Calculated properties

formula  space group  case  functional  result
tetragonal CsBiTi$_{2}$O$_{6}$  No. 123  -  MACE-MPA-0 (machine-learned potential)  minimum optical phonon frequency ω$_{min}$ at the Γ point (imaginary modes negative) -220.5 1/cm
wurtzite magnesium telluride  -  -  DFT-PBEsol  minimum optical phonon frequency ω$_{min}$ at the Γ point (imaginary modes negative) 36.45 1/cm; ⟨ε$_{∞}$⟩ 5.573; directionally averaged long-wavelength refractive index 2.361; refractive index difference n$_{e}$ − n$_{o}$ 0.028
β-tin silicon  No. 141  -  SCAN  minimum optical phonon frequency ω$_{min}$ at the Γ point (imaginary modes negative) 139.4 1/cm
tetragonal B$_{2}$AsSb  No. 115  +2% biaxial strain parallel to (001)  WC  minimum optical phonon frequency ω$_{min}$ at the Γ point (imaginary modes negative) 152.1 1/cm
hexagonal molybdenum mononitride  No. 194  -2.4% biaxial strain parallel to (0001)  DFT-PBEsol  minimum optical phonon frequency ω$_{min}$ at the Γ point (imaginary modes negative) 121.6 1/cm
SnSi7  R3  -  CHGNet 0.3.0 (machine-learned potential)  minimum optical phonon frequency ω$_{min}$ at the Γ point (imaginary modes negative) 90.48 1/cm
rhombohedral ordered Ga$_{0.8}$Al$_{0.2}$P  No. 160  -  GFN1-xTB (tight binding)  minimum optical phonon frequency ω$_{min}$ at the Γ point (imaginary modes negative) 51.29 1/cm
orthorhombic ordered In$_{0.5}$Al$_{0.5}$BP$_{2}$  No. 38  under uniaxial strain of +2% in the [001] direction  DFT-PBEsol  minimum optical phonon frequency ω$_{min}$ at the Γ point (imaginary modes negative) 56.58 1/cm
orthorhombic NbTi$_{3}$Si$_{2}$Ge$_{2}$  No. 47  -  PET-MAD-S 1.6 (machine-learned potential)  minimum optical phonon frequency ω$_{min}$ at the Γ point (imaginary modes negative) 26.75 1/cm
rhombohedral Hf$_{2}$Zr$_{3}$CN$_{4}$  No. 166  -  SevenNet-l3i5 (machine-learned potential)  minimum optical phonon frequency ω$_{min}$ at the Γ point (imaginary modes negative) 80.36 1/cm
trigonal MgBeO$_{2}$  No. 156  -  SevenNet-0 (machine-learned potential)  minimum optical phonon frequency ω$_{min}$ at the Γ point (imaginary modes negative) 210.2 1/cm
CdZnTe2  P-4m2  -2% biaxial strain in the (001) plane  DFT-PBE  minimum optical phonon frequency ω$_{min}$ at the Γ point (imaginary modes negative) 43.70 1/cm